Simulation summary

According to RPBE on rescaled rev-vdW-DF2 geometries, subsurface hydrogen occupying an interstitial position in Al-terminated RuAl(100) (the most weakly bound atom of an adsorbed layer of 9.8 H atoms/nm² (7 per cell), with the others left on the surface, most stable site 2.15 to 4.3 Å deep) (remark: the same calculation in rev-vdW-DF2 missed its lab check on pure metals) has an E_rel with respect to H_ads of 0.73 eV. At the PBE0-D3(BJ)/SMD//B3LYP-D4 with no outer waters level, the aqueous conversion of [TiO(NH3)(H2O)4]²⁺ (octahedral, singlet) to [TiO(NH3)(H2O)5]²⁺ (pentagonal bipyramidal, singlet) (balanced by liquid water) (remark: not checked against measurements) shows a ΔG° at 25 °C of 32.9 kJ mol⁻¹. At the r²SCAN level, the H_i-N_i associate in wurtzite AlN [P6_3mc] (charge 0, atom: Al with 5 N at 1.87 to 2.10 Å, 1.9 Å from the defect) shows a QTAIM atomic charge of Al in the ground state of 2.42 e and a change in Al Bader charge relative to the perfect crystal of 0.02 e. According to GGA-PBEsol, wurtzite-type ZnO with magnesium substituted on 50% of the cation sites ((0001) film at -1% biaxial strain, one quasi-random Zn24Mg24O48 cell, single domain) (remark: not checked against measurements) has a stiffness tensor element c11 of 199 GPa, a stiffness tensor element c12 of 116 GPa, a stiffness tensor element c13 of 101 GPa, a stiffness tensor element c33 of 197 GPa and a stiffness tensor element c44 of 40 GPa. According to GGA-PBEsol, the band of the Si-C stretch of CH3 bonded to Si (mixed with the wag of SiH2 bonded to C and Si; one mode per cell) at the reacting site after the step SiH3CH3(g) → SiH2CH3* + H* (at an adatom and the nearest rest atom (bare Si and bare Si)) on clean Si(111)-2×2 with adatoms (1.5 nm² cell) (remark: the product may have lower forms) has a harm. freq. of 694 cm^-1. According to LAK, HfRh3 [Pm-3m] (remark: not checked against measurements) has a specific Sharvin conductance, (001) plane of 0.971 ×10¹⁵ S/m², a specific Sharvin conductance, (110) plane of 0.989 ×10¹⁵ S/m², a specific Sharvin conductance, (111) plane of 1.02 ×10¹⁵ S/m² and an average Sharvin conductance per unit area over all plane orientations of 0.998 ×10¹⁵ S/m². At the optB88-vdW//rev-vdW-DF2 level, cyclo[CH2CH2CH2CH2CHCH] adsorbate on the Al-terminated (110) surface of Al3Ti (remark: the same calculation in rev-vdW-DF2 missed its lab check on binding energies) shows an adsorption Gibbs free energy ΔG_ads(T, p) at T = 200 °C and p = 10 Pa, harmonic approximation of 0.55 eV, an adsorption Gibbs free energy ΔG_ads(T, p) at T = 300 °C and p = 10 Pa, harmonic approximation of 0.78 eV and an adsorption Gibbs free energy ΔG_ads(T, p) at T = 400 °C and p = 10 Pa, harmonic approximation of 1.02 eV. At the r2SCAN-D4//ωB97X-D3(BJ) level, the gas-phase DEA reaction TeO2F2 + e⁻ → TeOF2 + O⁻ (remark: not checked against measurements) shows a thermochemical threshold E_th(0 K) of 0.48 eV. According to r2SCAN-D4//PBE0-D3(BJ), gaseous NbI has an energy of the broken-symmetry triplet relative to the quintet of 62.4 kJ/mol. According to r2SCAN-D4//ωB97X-D3(BJ), the gas-phase ion-pair formation e⁻ + BEt2 → BEt⁺ (rearranged) + C2H5⁻ + e⁻ (remark: not checked against measurements) has a thermochemical threshold E_th(0 K) of 11.70 eV. At the a collision-limit estimate on ωB97M(2)//PBE0-D3(BJ) level, the gas-phase reaction Ge(NiPr2)4 → Ge(NiPr2)3 + NiPr2 (remark: not checked against measurements) shows a log10 k_∞ (s⁻¹), upper bound, 200 °C of -3.7, a log10 k_∞ (s⁻¹), upper bound, 300 °C of 0.7 and a log10 k_∞ (s⁻¹), upper bound, 400 °C of 3.7. At the RPBE on r2SCAN+rVV10 geometries level, a short-circuited Al(111)/HfO2(111)/Al(111) capacitor with the film in the ferroelectric Pca2_1 phase (6 cation planes thick, fcc Al strained to fit the film, abrupt single-domain model, polarization counted from cubic fluorite) (remark: the same calculation in r2SCAN+rVV10 missed its lab check; includes any change in the interface's bonding) shows a switching-induced shift of the electron injection barrier (P away from minus toward the electrode) of -0.15 eV. According to r2SCAN+rVV10, the reaction 1/2 I2(g) → I(surface) on clean Al(110) surface after uptake of 4.4 I atoms/nm² (0.90 nm² cell) (remark: this method missed its lab check) has an average reaction energy from zero to this coverage of -1.75 eV and an incremental reaction energy, averaged from 2.2 per nm² up to this coverage of -1.73 eV. According to PBE0-D3(BJ) on r2SCAN+rVV10 geometries, the reaction Si-O + HF → Si-F + H-O of one molecule with one Si-O bond in porous organosilicate glass (SiCOH) with two methyl groups to three Si (modelled as Si27C18O45H54) (at one 1.62 Å bond picked as typical, with the attacked Si bonded to 3 O and 1 C, and the leaving O to 2 Si at an angle of 139° to the bond) (remark: not checked against measurements; the glass is a bond-switching model) has an energy of the pre-reaction complex relative to the gas-phase molecule and the bare glass of -0.46 eV. According to r²SCAN, an O atom (bonded to 3 Zn; to 4 Zn without the defect; 2.82 Å from the defect) at an O vacancy holding one H (charge +1; as H on metal; the missing O was bonded to 4 Zn; nearest metals Zn at 1.8 Å, Zn at 1.8 Å, Zn at 2.4 Å, Zn at 2.9 Å and Zn at 3.1 Å) in amorphous In-Zn oxide (In:Zn = 1:5) (remark: such values missed their lab check; a learned potential made the glass) has a ¹⁷O quadrupole coupling constant (C_Q) of -2.55 MHz and a η (EFG) of 0.64. According to transition-state theory on rev-vdW-DF2//r2SCAN+rVV10, the reaction [C2H5O]* + HfCl4 → Cl* + [C2H5O]HfCl3 at a full inhibitor layer of ethanol (bound by EtOH → C2H5O* + ½ H2; 6.7 per nm²), less one molecule per cell, on pristine (100) surface of TiN (1.78 nm² cell, gas at 10 Pa) (remark: not checked against measurements; from a constrained structure, not a true saddle; in the adsorbed product the ligand only bridges to the surface; the constraint may raise the top; the products lie above the transition state; with estimated vibrations) has a log10 of the site-normalized net reaction rate in s⁻¹ at 150 °C, with competing channels neglected of -1.9, a log10 of the site-normalized net reaction rate in s⁻¹ at 250 °C, with competing channels neglected of -1.6 and a log10 of the site-normalized net reaction rate in s⁻¹ at 350 °C, with competing channels neglected of -1.3. According to LAK on r2SCAN geometries, an O atom (bonded to 3 Ga; 2.66 Å from the defect) at an O vacancy holding two H (charge +2; as one H on metal and a hydroxyl; the missing O was bonded to 3 Ga; nearest metals Ga at 1.6 Å, Ga at 2.0 Å, Ga at 2.3 Å, Zn at 3.1 Å and Ga at 3.2 Å) in amorphous gallium-zinc oxide (2:1 Ga:Zn) (remark: such values missed their lab check; a learned potential made the glass) has a ¹⁷O quadrupole coupling constant (C_Q) of 5.61 MHz. According to RPBE//rev-vdW-DF2, the C(CH2CH3)(SiH3)CHCHCHCH ring adsorbed on Ni/Si-terminated NiSi(111) (remark: the same calculation in rev-vdW-DF2 missed its lab check; some starts fell apart, so it may be short-lived) has a ΔE_ads (negative for stable adsorption) of -0.13 eV and an energy of formation from CH4(g), SiH4(g) and H2(g) of 8.19 eV. According to RPBE//rev-vdW-DF2, the surface reaction NO(ads) → N(ads) + O(ads) on Si-terminated Mo5Si3(110) (remark: not checked against measurements) has a reaction energy relative to isolated adsorbed species, without coadsorbate interactions of -2.61 eV. According to HSE06 on r2SCAN+rVV10 geometries, polar orthorhombic (Pca21) HfO2 ((111) film at -1% biaxial strain, uniform polarization reversal with oxygen crossing the cation planes, through Pbcm) (remark: not checked against measurements) has a ferroelectric switching barrier of 191.1 meV per formula unit. According to transition-state theory on r2SCAN+rVV10, the reaction Ru(tmm)(CO)3 → C7H5O3Ru* + H* (by C-H scission; Ru(tmm)(CO)3 = tricarbonyl(trimethylenemethane)ruthenium) at a full inhibitor layer of ethanethiol (bound by EtSH → C2H5S* + ½ H2; 6.3 per nm²) on bare (0001) face of ruthenium (1.57 nm² cell, gas at 10 Pa) (remark: not checked against measurements; a higher saddle may lie on the way; assumes that the H is carried off; the inhibitors move aside, over an unknown barrier; with estimated vibrations) has a log10 of the site-normalized net reaction rate in s⁻¹ at 150 °C, with competing channels neglected of -31.2, a log10 of the site-normalized net reaction rate in s⁻¹ at 250 °C, with competing channels neglected of -25.5 and a log10 of the site-normalized net reaction rate in s⁻¹ at 350 °C, with competing channels neglected of -21.6. According to r2SCAN+rVV10//PBE0-D3(BJ), the gas-phase reaction Al(CH3CH(CH2)CH3)2F → AlF + CH3CH(CH3)CH2CH2CH(CH3)CH3 (remark: not checked against measurements) has a reaction enthalpy at 298 K of 101.1 kJ mol⁻¹. According to r²SCAN, an O atom (bonded to 3 Ga; 2.68 Å from the defect) at an O vacancy holding two H (charge 0; as two H on metals; the missing O was bonded to 1 In, 1 Ga and 2 Zn; nearest metals Zn at 1.7 Å, Ga at 1.9 Å, Zn at 2.3 Å, In at 2.4 Å and Zn at 3.5 Å) in a-InGaZnO (In:Ga:Zn = 1:3:2) (remark: not checked against measurements; a learned potential made the glass; with the core hole its sign may differ) has an O 1s binding energy shift in the initial-state approximation, relative to the O mean in the pristine film of 0.84 eV and an initial-state oxygen 1s core-electron binding energy minus that of the same atom without the defect of -0.19 eV. At the rev-vdW-DF2 level, an antiparallel bilayer of GaSe in AbbA CbbC stacking (sites lettered from the bottom, anions in capitals) (remark: not checked against measurements) shows a vacuum-aligned VBM (upper-side vacuum) of -5.655 eV and a conduction band minimum relative to the top vacuum level of -4.301 eV.